Computed values

Formula & Case & Functional & Remark & Result \\
\hline
a free-standing (010) film of 6 cation layers cut from polar orthorhombic (Pca21) Hf0.5Zr0.5O2 & polar axis c, Hf and Zr in alternate planes, 2×1 cell, bare, doped with 2 La for Hf and 1 O vacancy per 53 Å² cell, dopants in the outermost cation layer & LDA on r2SCAN+rVV10 geometries & not checked against measurements; includes a lasting rearrangement of the host & solution energy (taking up hexagonal La2O3 and giving off monoclinic HfO2) -0.652 eV per La; change on doping in the vacuum-level step (face near the dopants minus far face) -2.06 eV \\
free-standing (001) slab of antipolar orthorhombic (Pbca) ZrO2 with 6 cation layers & indexed on a 10.1 × 5.3 × 5.1 Å cell, clean surfaces, 1 La substituting for Zr and 1 interstitial H per 53 Å² cell, dopants in the surface cation layer & r2SCAN on r2SCAN+rVV10 geometries & not checked against measurements; includes a lasting rearrangement of the host & solution energy (taking up hexagonal La2O3 and H2O and giving off monoclinic ZrO2) -2.186 eV per La; change on doping in the vacuum-level step (face near the dopants minus far face) -0.37 eV \\
unsupported (101) thin film of I41/amd anatase TiO2 with a thickness of 6 metal-atom layers & 2×1 cell, bare, 2 La on Ti sites and 1 O vacancy per 39 Å² cell, dopants in the outermost cation layer & PBEsol on r2SCAN+rVV10 geometries & not checked against measurements & solution energy (taking up hexagonal La2O3 and giving off rutile TiO2) 0.414 eV per La; change on doping in the vacuum-level step (face near the dopants minus far face) -1.03 eV \\